K3NaCu4Mo4N8 [I-4m2]
functional: PET-OMAD-S (machine-learned potential)
remark: doubtful: the cell and its end members may not have kept one structure
energy relative to the composition-weighted average of KCuMoN₂ and NaCuMoN₂ in their P-4m2 forms: 4.352 meV atom⁻¹

KNaCu₂Mo₂N₄ [P-42m]
functional: PBE+D2
remark: doubtful: it includes the strain energy of another functional's geometry
energy relative to the composition-weighted average of KCuMoN₂ and NaCuMoN₂ in their P-4m2 forms: 23.78 meV atom⁻¹